{"compound": "Ga2RuBr8", "space_group": "C2/m", "method": "r2SCAN+rVV10 shifted to the HSE06 gap", "refractive index at 589 nm (along b)": 1.97, "refractive index at 589 nm (at 26° from a)": 2.13, "refractive index at 589 nm (at 22° from c)": 2.22}
{"compound": "C7H8CdN4O5S", "space_group": "P21", "method": "r2SCAN+rVV10 shifted to the HSE06 gap", "refractive index at 589 nm (at 51° from a)": 1.57, "refractive index at 589 nm (along b)": 1.82, "refractive index at 589 nm (at 37° from c)": 1.86}
{"compound": "ZnF2", "space_group": "P42/nmc", "method": "r2SCAN shifted to the HSE06 gap", "refractive index at 589 nm (across c)": 1.54, "refractive index at 589 nm (along c)": 1.52, "experiment": "ZnF2 (P42/mnm): refractive index 1.495 (at 589 nm, in the basal plane); ZnF2 (rutile, P42/mnm): refractive index 1.529 (at 589 nm, along c)"}
{"compound": "Sm3CoGaS7", "space_group": "P63", "method": "r2SCAN shifted to the HSE06 gap", "refractive index at 589 nm (across c)": 2.62, "refractive index at 589 nm (along c)": 3.05}